Computed values

Task: estimate the r2SCAN with semicore states result for an O atom (bonded to 2 In and 2 Zn at 2.01 to 2.22 Å) in a-InGaZnO₄ cooled at a rate of 270 × 10¹² K/s (defect-free, quenched sample 8) (remark: such values missed their lab check; a learned potential made the glass).
Answer: C_Q (e²qQ/h) of ¹⁷O 1.38 MHz